With HSE06, we obtain for C14N4Cl4F6 (space group P-1, #2) a calculated Eg^dir of 2.92 eV and a calculated band gap with SOC of 2.74 eV.

With r2SCAN shifted to the HSE06 gap, we obtain for NpB12H12 (space group P1) a principal refractive index at 589 nm (45° from a) of 2.04, a principal refractive index at 589 nm (axis inclined 41° to c) of 2.13 and a 589 nm refractive index along an indicatrix axis inclined at 11° to b of 2.22.

With r2SCAN+rVV10, we obtain for CsGa3S5 (space group P21/c, #14) a bulk modulus of 24 GPa.

With r2SCAN+rVV10, we obtain for Fr2TlInCl6 (space group Fm-3m) a mean Bader atomic volume of francium of 45.6 Å3, a mean Bader atomic volume of thallium of 28.2 Å3, a mean Bader atomic volume of indium of 13.4 Å3 and a mean Bader atomic volume of chlorine of 33.4 Å3.

Calculations on La7Zn3 (space group C2/m, #12) with r2SCAN yield a heat of formation of -0.19 eV per atom.

Calculations on SrPTe3 (space group P21/c) with r2SCAN+rVV10 yield a P 3p PDOS per atom integrated over occupied states of 3.2, a mean energy of the filled phosphorus 3p states measured from the valence band edge of -5.42 eV, a Te 5s PDOS per atom integrated over occupied states of 1.9, a mean energy of the filled tellurium 5s states measured from the valence band edge of -10.27 eV, a Te 5p PDOS per atom integrated over occupied states of 4.6 and a mean energy of the filled tellurium 5p states measured from the valence band edge of -1.79 eV.

Calculations on Sc4Ni2C5 (space group Pmm2, #25) with r2SCAN yield an imaginary part of the interband dielectric function at 3 eV of 9.7 and an imaginary part of the interband dielectric function at 5 eV of 7.5.

Calculations on BiAlS3 (space group P21/c, #14) with r2SCAN+rVV10 yield a distance between the nearest aluminum and sulfur atoms of 2.30 Å and a distance between the nearest bismuth and sulfur atoms of 2.58 Å.

Calculations on MoGa4 (space group Im-3m) with r2SCAN yield a Mo 4d PDOS per atom integrated over occupied states of 5.7, a Mo 4d-band center vs. EF (occupied states) of -1.74 eV, a Ga 4s PDOS per atom integrated over occupied states of 1.1, a Ga 4s-band center vs. EF (occupied states) of -5.55 eV, a Ga 4p PDOS per atom integrated over occupied states of 1.8 and a Ga 4p-band center vs. EF (occupied states) of -2.59 eV.

With r2SCAN+U, we obtain for Ca5VO6 (space group C2/m, #12) a max. atomic-sphere spin moment ms of 2.30 Bohr magnetons.

Calculations on Cd3Te2Se (space group Cc, #9) with r2SCAN+rVV10 yield a Se 4p PDOS per atom integrated over occupied states of 5.2 and a mean energy of the filled selenium 4p states measured from the valence band edge of -2.35 eV.

With r2SCAN+rVV10, we obtain for Cs4BiSbCl12 (space group I41/amd, #141) a bulk modulus of 15 GPa.